Within CCSD(T)//ωB97X-D3(BJ), the reaction BH₂(NH₃)(g) + e⁻ → BH₂⁻(g) + NH₃⁺(g) + e⁻ (remark: not checked against measurements; a ground state's spin is unsure) is found to have a 0 K thermochemical limit for the reaction of 11.16 eV. Ir₂Si in #62 was studied in r2SCAN+rVV10//rev-vdW-DF2, where its formation enthalpy at 298 K including harmonic vibrational contributions equals -0.492 eV per atom. Within hybrid DFT (HSE06), interstitial O inside the layer in free-standing monolayer 2H-WSe2 (remark: not checked against measurements) is found to have a defect formation energy in the neutral charge state, with the chemical potential set by O₂ gas of 0.15 eV. Al in place of Hf paired with a vacancy of O at the 180° domain wall on (100) in polar orthorhombic (Pca21) HfO2 (with the tetragonal pattern reversed and the polar layers in register, charge +1, defect at (0, 0, 0) and (0.25, -0.25, -0.25) of the non-polar parent's cell, 3-fold O site, one defect per 51 Å² of wall, wall moving with oxygen crossing the cation plane) was studied in PBEsol on r2SCAN+rVV10 geometries (remark: not checked against measurements), where its energy barrier for moving the defect-free domain wall over the same wall area equals 0.103 eV. initially clean amorphous InGaZnO₄ after adsorption of 3.4 HBr/nm² (surface unit cell of 1.16 nm²) was studied in r2SCAN+rVV10 (remark: a rebuilt layer, which a real surface needn't reach; one patch of a glass that a learned potential made), where its q_H from Bader charge analysis, averaged over added H with 1 O in the first coordination shell equals 0.61 e and its mean H-O bond length for added hydrogen bonded to 1 O equals 0.969 angstrom. Within harmonic transition-state theory on r2SCAN+rVV10//rev-vdW-DF2, the bond scission of adsorbed CH₃CH₂OH that gives CH₃CH₂O* and H* on cobalt (0001) (remark: the same calculation in rev-vdW-DF2 missed its lab check on barriers) is found to have a lg(k_fwd/s⁻¹) at 200 °C of 8.4, a lg(k_fwd/s⁻¹) at 300 °C of 9.2, a lg(k_fwd/s⁻¹) at 400 °C of 9.7, a log10 of the reverse reaction rate per site in s⁻¹ at unit coverages and 300 °C of -0.4 and a log10 of the reactive sticking coefficient at 300 °C of -0.7. An indium substitutional on hafnium in monoclinic HfO₂ (q = -1) was studied in DFT (r2SCAN), where its Bader partial charge q on one hafnium atom lying 3.5 Å from the defect center equals 2.65 e, its Bader partial charge q on one hafnium atom lying 3.6 Å from the defect center equals 2.65 e, its Bader partial charge q on one oxygen atom lying 3.6 Å from the defect center equals -1.30 e and its Bader partial charge q on one hafnium atom lying 3.9 Å from the defect center equals 2.63 e. A Cl atom (in Cl2HSi; bonded to Si, and to Ni of the surface) of reacted SiHCl3 (split into Cl2HSi (on Ni and Si) and Cl (on Si)) on clean (010) face of orthorhombic NiSi (Pnma, shortest axis b) (coverage 0.89 × 10¹⁴ cm⁻²) was studied in r2SCAN ΔSCF on r2SCAN+rVV10 geometries (remark: not checked against measurements; the thin slab distorts; the surface is metastable, as it has a lower form; other products may be lower), where its Cl 2p3/2 binding energy shift relative to Cl bonded to Si in gas-phase SiHCl₃ (work function of the adsorbate-free surface added) equals -2.30 eV, its initial-state contribution to the Cl 2p3/2 core-level shift relative to Cl bonded to Si in gas-phase SiHCl₃, with the work function of the adsorbate-free surface added equals 0.26 eV and its Cl 2p3/2 final-state shift (screening part only) vs. Si-bonded Cl in SiHCl₃(g), after adding the adsorbate-free surface work function equals -2.56 eV.